BLYP predicts that In3AuAl2Sb6 (Pmm2) (same cell size and shape as In3GaAl2Sb6) has a density of states within about 0.4 eV of the Fermi energy of 0.378 states/eV per atom.
DFT (PBEsol) gives IrMn (P4/mmm) (+1.5% equibiaxial strain in (001), other strain components zero) a density of states within about 0.4 eV of the Fermi energy of 1.020 states/eV per atom, a largest atomic spin magnetic moment of 2.233 Bohr magnetons, an orbital magnetic moment μL of the most magnetic species of 0.069 Bohr magnetons, a strain energy of 9.520 meV per atom and an average in-plane stress (σxx + σyy)/2 (tensile > 0) of 7.802 GPa.
OFR2 predicts that TaWS2Te2 (P3m1) (under biaxial strain of -3.6% in the (0001) plane) (remark: doubtful: the average over energy may be far from the value at the Fermi level itself, and can even change the other way) has a density of states within about 0.4 eV of the Fermi energy of 0.512 states/eV per atom.
r²SCAN+rVV10 gives VSb3S8 (R-3m) a density of states within about 0.4 eV of the Fermi energy of 0.260 states/eV per atom, a spin polarization near EF of 4.33 % and a largest atomic spin magnetic moment of 1.803 Bohr magnetons.
optB88-vdW predicts that ordered Ba3ZnGa0.5In1.5 (Immm) has a density of states within about 0.4 eV of the Fermi energy of 0.757 states/eV per atom.
DFT (PBEsol) gives IrGa2O6 (Pnnm) (uniaxial strain ε = -2% along [100]) a density of states within about 0.4 eV of the Fermi energy of 0.488 states/eV per atom, a strain energy of 1.320 meV per atom and a σ (uniaxial, tension positive) of -1.671 GPa.
r²SCAN+D3(BJ) gives TaW3S4Se4 (Imm2) (under biaxial strain of -2.4% in the (010) plane) a density of states within about 0.4 eV of the Fermi energy of 0.303 states/eV per atom, a strain energy of 19.42 meV per atom and an average in-plane stress (σxx + σyy)/2 (tensile > 0) of -6.635 GPa.
HSE06 hybrid DFT gives Ti5Al11 (P4mm) (+3.6% uniaxial strain along [110]) a density of states within about 0.4 eV of the Fermi energy of 0.317 states/eV per atom.
HSE06 hybrid DFT gives Al3In3P2N3Sb (Pmm2) a density of states within about 0.4 eV of the Fermi energy of 0.162 states/eV per atom.
r2SCAN meta-GGA gives Cu2ZnPbS4 (Ama2) (same cell size and shape as Cu2ZnGeS4) a density of states within about 0.4 eV of the Fermi energy of 0.237 states/eV per atom.
MVS gives HfVSe3Te (Pm) (non-spin-polarized) a density of states within about 0.4 eV of the Fermi energy of 0.702 states/eV per atom.
optB86b-vdW gives CoPd3Au2Sn8 (Pm) a density of states within about 0.4 eV of the Fermi energy of 0.418 states/eV per atom.
WC predicts that Ga4SnSe8 (R3m) has a density of states within about 0.4 eV of the Fermi energy of 0.310 states/eV per atom.
DFT-LDA gives ordered Nb0.5Ta0.5S1.75Te0.25 (Pm) a density of states within about 0.4 eV of the Fermi energy of 0.650 states/eV per atom.
DFT (PBEsol) gives Mo4Mn5CrCo2 (C2/m) a density of states within about 0.4 eV of the Fermi energy of 1.139 states/eV per atom, a G_Hill of 144.6 GPa, a Young's modulus (Voigt–Reuss–Hill average) of 374.1 GPa, a νH of 0.293, a longitudinal wave speed cL in a polycrystal of 7.179 km s⁻¹ and a transverse sound velocity vt of the polycrystalline aggregate of 3.882 km s⁻¹.
HSE06 hybrid DFT predicts that Ag9Al5Cd (R3) has a density of states within about 0.4 eV of the Fermi energy of 0.258 states/eV per atom.
r2SCAN meta-GGA predicts that Mn2IrCo2CuAl2 (Fmm2) has a density of states within about 0.4 eV of the Fermi energy of 0.343 states/eV per atom, a spin polarization near EF of 26.99 % and a largest atomic spin magnetic moment of 3.427 Bohr magnetons.
r2SCAN meta-GGA predicts that ordered InAs0.375Sb0.625 (C222) (uniaxial strain ε = -2.4% along [100]) has a density of states within about 0.4 eV of the Fermi energy of 0.406 states/eV per atom and a σ (uniaxial, tension positive) of -1.426 GPa.
TASK gives Au3RuF7 (Imm2) a density of states within about 0.4 eV of the Fermi energy of 0.363 states/eV per atom, a spin polarization near EF of -34.11 % and a largest atomic spin magnetic moment of 1.982 Bohr magnetons.
DFT-LDA predicts that Sb2As2Te3 (Pm) has a density of states within about 0.4 eV of the Fermi energy of 0.174 states/eV per atom.
rVV10 predicts that VMo3S7Se (P3m1) has a density of states within about 0.4 eV of the Fermi energy of 0.148 states/eV per atom, a spin polarization near EF of -35.55 %, a G_Hill of 32.58 GPa, a Young's modulus (Voigt–Reuss–Hill average) of 81.60 GPa, an elastic modulus C11 of 191.5 GPa and an elastic modulus C12 of 52.34 GPa.
r²SCAN+rVV10 predicts that ordered Zr0.75Hf0.25Se0.5Te1.5 (P2/m) (under biaxial strain of +1.2% in the (010) plane) has a density of states within about 0.4 eV of the Fermi energy of 0.209 states/eV per atom, a strain energy of 1.468 meV per atom and an average in-plane stress (σxx + σyy)/2 (tensile > 0) of 0.692 GPa.
DFT (PBEsol) predicts that Ag3AsO4 (P-43n) (under biaxial strain of -2% in the (001) plane) has a density of states within about 0.4 eV of the Fermi energy of 0.315 states/eV per atom, a strain energy of 3.161 meV per atom and an average in-plane stress (σxx + σyy)/2 (tensile > 0) of -1.683 GPa.
DFT (PBEsol) predicts that L10 PtMn (remark: doubtful: the run may have ended in a false, metastable or unconverged electronic or spin state) has a density of states within about 0.4 eV of the Fermi energy of 0.624 states/eV per atom and a largest atomic spin magnetic moment of 3.444 Bohr magnetons. Experiment gives it an ordered moment of 4.3 μB (for Mn, atomically ordered).
DFT (PBEsol) predicts that KUCuS3 (Cmcm) (uniaxial strain ε = +0.5% along [001]) has a density of states within about 0.4 eV of the Fermi energy of 0.955 states/eV per atom, a spin polarization near EF of 97.17 %, a largest atomic spin magnetic moment of 1.777 Bohr magnetons, a strain energy of 0.195 meV per atom and a σ (uniaxial, tension positive) of 0.551 GPa.
BEEF-vdW gives Zr4Ir4FeCoNi2Al4 (I-42m) a density of states within about 0.4 eV of the Fermi energy of 0.496 states/eV per atom, a spin polarization near EF of 24.04 % and a largest atomic spin magnetic moment of 1.085 Bohr magnetons.
DFT (PBEsol) predicts that CrNi (P4/mmm) (on the lattice of CrPt) has a density of states within about 0.4 eV of the Fermi energy of 1.501 states/eV per atom, a largest atomic spin magnetic moment of 2.334 Bohr magnetons, a MAE per atom (> 0 for easy axis) of 0.059 meV per atom, a magnetocrystalline anisotropy energy density (positive for an easy axis) of 0.707 MJ/m³ and an orbital magnetic moment μL of the most magnetic species of -0.011 Bohr magnetons.
r2SCAN meta-GGA predicts that Cu3AgPb2Te6 (P1) (+3% uniaxial strain along [001], other dimensions held) has a density of states within about 0.4 eV of the Fermi energy of 0.542 states/eV per atom, a strain energy of 5.648 meV per atom and a σ (uniaxial, tension positive) of 1.826 GPa.
HISS predicts that Ru11Si5 (Pm-3m) (remark: doubtful: the cell isn't fully relaxed) has a density of states within about 0.4 eV of the Fermi energy of 0.148 states/eV per atom, a spin polarization near EF of 66.12 % and a largest atomic spin magnetic moment of 1.490 Bohr magnetons.
r2SCAN meta-GGA predicts that URh2Si2 (I4/mmm) (under biaxial strain of +3.6% in the (110) plane) has a density of states within about 0.4 eV of the Fermi energy of 0.545 states/eV per atom and a largest atomic spin magnetic moment of 2.411 Bohr magnetons. Measurements on unstrained URh2Si2 (ThCr2Si2 type, I4/mmm) find an ordered moment of 1.95 μB (for U).
r2SCAN meta-GGA predicts that CoRhNi10 (I4/mmm) (shear strain of +2.25% between the [001] and [110] directions) has a density of states within about 0.4 eV of the Fermi energy of 1.067 states/eV per atom, a spin polarization near EF of -74.00 %, a largest atomic spin magnetic moment of 2.117 Bohr magnetons, a strain energy of 2.543 meV per atom and a tangential stress of 3.295 GPa.
SCAN+rVV10 predicts that ordered NbS0.5Se0.5Te (P3m1) (under biaxial strain of -0.5% in the (0001) plane) has a density of states within about 0.4 eV of the Fermi energy of 0.733 states/eV per atom.